{"compound": "TiTaO4", "space_group": "P-42_1m", "system": "-0.75% isotropic strain within the (001) plane", "method": "SCAN", "net moment [μB/atom]": 0.17}
{"compound": "KNaFeF5", "space_group": "C2/m", "method": "DFT (r2SCAN)", "net moment [μB/atom]": 0.00}
{"compound": "Fe3Pd", "space_group": "P-6m2", "method": "DFT (r2SCAN)", "net moment [μB/atom]": 2.24}
{"compound": "Mn3CuAu2Sn2", "space_group": "Amm2", "method": "DFT-PBE", "net moment [μB/atom]": 1.28}
{"compound": "D03 triiron aluminide", "method": "DFT (LDA)", "net moment [μB/atom]": 1.52, "measured": "saturation moment per atom 1.3 μB"}
{"compound": "Fe3Ni", "space_group": "Fm-3m", "system": "at 6 GPa", "method": "DFT (r2SCAN)", "net moment [μB/atom]": 2.27}
{"compound": "HgMn6VO12", "space_group": "P-1", "method": "PBE+U", "net moment [μB/atom]": 1.25}
{"compound": "NaV2S4", "space_group": "P2/m", "method": "DFT-PBE", "net moment [μB/atom]": 0.06}
{"compound": "magnesium chromite", "space_group": "I4_1/amd", "system": "+1% isotropic strain within the (001) plane", "method": "mBJ", "net moment [μB/atom]": 0.00}
{"compound": "Cr3V2N5", "space_group": "R-3m", "system": "under 15 GPa", "method": "MS2", "remark": "doubtful", "net moment [μB/atom]": 0.50}
{"compound": "NiAg3", "space_group": "Pm-3m", "system": "in the unit cell of PtAg3", "method": "DFT-PBE", "net moment [μB/atom]": 0.00}
{"compound": "Ti4CoNiCu2", "space_group": "P4mm", "method": "DFT (LDA)", "net moment [μB/atom]": 0.08}
{"compound": "MoVS2Se2", "space_group": "P-6m2", "method": "DFT (LDA)", "net moment [μB/atom]": 0.00}
{"compound": "Li4TiVO6", "space_group": "C2/c", "method": "DFT (r2SCAN)", "net moment [μB/atom]": 0.08}
{"compound": "CaCrF5", "space_group": "C2/c", "method": "PBE+U", "net moment [μB/atom]": 0.00}
{"compound": "GeFe2O4", "space_group": "Fd-3m", "system": "-0.8% uniaxial strain along [111]", "method": "DFT-PBE", "net moment [μB/atom]": 1.14}